Simulation summary

## CO2 adsorbate on non-crystalline SiO2 with an areal density of 4.1 Si-CH3 groups per nm², not dissociated, surface concentration 0.69E14 cm-2
rev-vdW-DF2//r2SCAN+rVV10 results
remark: not checked against measurements; one small patch, and a learned potential made the glass; at best metastable, as a reacted form is lower in r2SCAN+rVV10
adsorption energy E_ads (negative = exothermic): -0.29 eV

## the aqueous cleavage of the Si-O bond of Si(OH)2F-OSiH3 (a cluster model of SiO2) by water (helped by NH4⁺), 3 further explicit waters, etchant at 1 mol/L, associative path
LC-ωPBE-D3(BJ)/SMD//B3LYP-D4 results
remark: this method missed its lab check
G(product complex) − G(separated reactants) at 25 °C: 34.9 kJ/mol

## Si, nearest-neighbor Zn_{Si}–Sb_{Si} pair, charge 0, spin 1/2, about Cs symmetry, nucleus: Si with 4 Si at 2.35 to 2.36 Å, 3.79 Å from the atom with the most spin, mean of 2 alike, the lower in isotropic coupling's size of 2 such
DD-PBE0 on HSE06 geometries results
remark: probably depends on the cell's size
atomic spin population (Voronoi partitioning): 0.014 electrons

## monoclinic HfO2 (P21/c), nearest-neighbor O_{i}–W_{Hf} pair, minimum-energy configuration at every charge state
HSE results
remark: not checked against measurements
relaxation volume in charge state -1 with the Fermi level at the valence band maximum: -3.9 Å³
relaxation volume for q = -1, E_F at the CBM: -3.9 Å³

## dissociative ionization of gas-phase MoO2Cl(OH) by electron impact to give MoO2(OH)⁺ + Cl + 2e⁻
ωB97M-V//ωB97X-D3(BJ) results
remark: not checked against measurements
thermodynamic energy threshold E_thr at 0 K: 13.23 eV

## substitutional F at the O site in a-InGaZnO with In:Ga:Zn = 1:1:2, oxygen position formerly bound to zinc at 1.93, 2.01 and 2.11 Å and indium at 2.08 Å, Fermi level at the bottom of the conduction band, relative to half a molecule each of F2 and O2
r²SCAN results
remark: a learned potential made the glass; not checked against measurements; one site in one model; in a larger cell the conduction band may take its electrons
E_f (q = -1): -0.14 eV

## gaseous AuMe(NH3)⁺, doublet, cation of: ammine(methyl)gold
ωB97X-D3(BJ) results
gold–carbon distance: 2.069 angstrom
gold–nitrogen distance: 2.172 angstrom
carbon–gold–nitrogen angle: 180 °

## underdense amorphous InGaZnO4 of density 5.53 g/cm³, O atom (neighbours In at 2.03 Å (which has 4 O), In at 2.07 Å (5 O), In at 2.18 Å (6 O); 3.32 Å from the defect) at an O vacancy (charge +1; the missing O was bonded to 2 In and 2 Zn; nearest metals In at 1.9 Å, In at 2.2 Å, Zn at 2.4 Å, Zn at 3.1 Å and Zn at 3.6 Å)
LAK on r2SCAN geometries results
remark: not checked against measurements; a learned potential made the glass; this form is never the stable one in HSE06
isotropic component of the ¹⁷O hyperfine tensor: -18.9 MHz
smallest-magnitude principal value of the ¹⁷O hyperfine tensor: -10.2 MHz
intermediate-magnitude principal component of the oxygen-17 hyperfine interaction: -10.5 MHz
largest-magnitude ¹⁷O A-tensor principal component: -36.1 MHz